Crystal, Symmetry, System, Functional, Surface energy [J/m²]
Ru5Al4Ge(101) slab, P4/mmm, "top layer a half layer of RuGe, then RuAl", r2SCAN, 2.66
BiAl(BO3)2(10-1) slab, C2, "top layer O, then O", r2SCAN, 0.95
Sr2ZnTeO6, C2/m, "(001) surface, ending in half a plane of Zn over O", r2SCAN, 1.09
Ca2In(001) slab, Pnma, "top layer Ca, then In", r2SCAN, 0.71
hcp Gd, P63/mmc, "(0001) surface, ending in Gd over Gd", r2SCAN, 0.91
cubic zirconium vanadate(100) slab, Pa-3, "top layer O, then V", r2SCAN, 0.53
Ba4Ir3TaO12(10-14) slab, R-3m, "top layer a half layer of Ba2O2, then Ir", r2SCAN, 1.51
SrHfV2O8(101) slab, C2/m, "top layer 2 O, then 2 O and V", r2SCAN, 0.56
Ti10Si7(10-11) slab, P-31m, "top layer Ti, then Si", r2SCAN, 1.98
HoRu2SiC(001) slab, Cmcm, "top layer a half layer of HoSi, then Ru", r2SCAN, 2.28
B11 TiAu, P4/nmm, "(001) surface, ending in Au over Ti", r2SCAN, 1.58
Sc3AsSe2(011) slab, Immm, "top layer a half layer of Sc, then Se, Sc and As", r2SCAN, 1.05